Simulation summary

Within DFT (PBE), tetragonal CsRh2AsP (I4mm) is found to have a net magnetization of 0.00 μB per atom.

Within DFT (PBE), B2 LaZn is found to have a net magnetization of 0.00 μB per atom.

Within r2SCAN+rVV10, tetragonal Zr3S4 (I4/mmm) is found to have a net magnetization of 0.00 μB per atom.

trigonal Cs3InV2O8 (P-3m1) was studied in r2SCAN meta-GGA, where its net magnetization equals 0.00 μB per atom.

Within HSE06 hybrid DFT, Cs2HfS3 (Cmcm) is found to have a net magnetization of 0.00 μB per atom.

cubic Li2SO4 (Fd-3m) was studied in r2SCAN meta-GGA, where its net magnetization equals 0.00 μB per atom.

Within r2SCAN+rVV10, cubic LiPtInSn (F-43m) is found to have a net magnetization of 0.00 μB per atom.

Within r2SCAN+rVV10, monoclinic GaAsO4 (P21/c) is found to have a net magnetization of 0.00 μB per atom.

Within r2SCAN+rVV10, tetragonal CuGa5Se8 (P-42m) is found to have a net magnetization of 0.00 μB per atom.

NbCd3 (Pm-3m) was studied in DFT (PBEsol), where its net magnetization equals 0.00 μB per atom.

trigonal Li4B3N3Te2 (P321) was studied in HSE06+D3, where its net magnetization equals 0.00 μB per atom.

Within r2SCAN meta-GGA, monoclinic NiCuZn (P2/m) is found to have a net magnetization of 0.00 μB per atom.

zinc-blende Ge0.5Si0.5 (F-43m) was studied in r2SCAN+rVV10, where its net magnetization equals 0.00 μB per atom.

Within r2SCAN meta-GGA, orthorhombic AgCu2PS4 (Pmn21) is found to have a net magnetization of 0.00 μB per atom.

tetragonal RaAgAs (P4/nmm) was studied in r2SCAN+rVV10, where its net magnetization equals 0.00 μB per atom.

Within r2SCAN+rVV10, 4H-PbI2 is found to have a net magnetization of 0.00 μB per atom.

orthorhombic BaLa2Al2Si2 (Imm2) was studied in r2SCAN meta-GGA, where its net magnetization equals 0.00 μB per atom.

Within r2SCAN meta-GGA, BaPd2Ge (Pmmn) is found to have a net magnetization of 0.00 μB per atom.

Within r2SCAN+rVV10, tetragonal HoZrSb (I4/mmm) (remark: 4f moments left out) is found to have a net magnetization of 0.00 μB per atom.

Within r2SCAN meta-GGA, BaPdPb (Pnma) is found to have a net magnetization of 0.00 μB per atom.

monoclinic Na2AlH5 (C2/c) was studied in r2SCAN meta-GGA, where its net magnetization equals 0.00 μB per atom.

rock-salt ScSb (Fm-3m) was studied in r2SCAN+rVV10, where its net magnetization equals 0.00 μB per atom.

tetragonal Ho2NiAuSb2 (P-4m2) was studied in DFT (PBEsol) (remark: 4f moments left out), where its net magnetization equals 0.00 μB per atom.

Within r2SCAN meta-GGA, hexagonal ordered K0.5Na0.5O (P63/mmc) is found to have a net magnetization of 0.00 μB per atom.